{"compound": "pristine NiSi(010) in the Pnma setting with b as the smallest lattice parameter", "system": "surface Si atom (bonded to 2 Ni and 2 Si, and to O of the adsorbate; 0.4 Å above the adsorbate-free surface's top heavy atom) beside intact adsorbed NO, adsorbed at a surface density of 0.89 × 10¹⁴ per cm²", "method": "r2SCAN+rVV10", "remark": "the thin slab distorts; the surface is metastable, as it has a lower form; at best metastable, as a reacted form is lower", "shortest Si–Ni bond [Å]": 2.25, "longest Si-Ni bond distance [Å]": 2.36, "shortest Si-Si bond distance [Å]": 2.41, "longest Si-Si bond distance [Å]": 2.58, "Si–O bond length to the adsorbate [Å]": 1.69}